(C₃H₃N₃)₂(I₂) (P1̄, No. 2) by r2SCAN+D4 => atomic volume 15.0 Å3/atom
TiPdAs (P6̄2m, No. 189) by DFT-r2SCAN => atomic volume 15.8 Å3/atom
Li₄Cr₃O₈ (C2, No. 5) by r2SCAN+U => atomic volume 8.8 Å3/atom
HfOF₂ (P2₁/c, No. 14) by DFT-PBE => atomic volume 13.6 Å3/atom